## wurtzite AlN (space group P6₃mc), Li-for-Al substitution neighboring a Sc-for-Al substitution, charge state -2
r2SCAN results
Bader charge of N (one atom 3.4 Å from the defect's centre): -2.29 e
Bader charge of Al (one atom 3.7 Å from the defect's centre): 2.39 e
Bader charge of Al (mean over 2 atoms 4.0 Å from the defect's centre): 2.40 e
Bader charge of Al (mean over 2 atoms 4.3 Å from the defect's centre): 2.39 e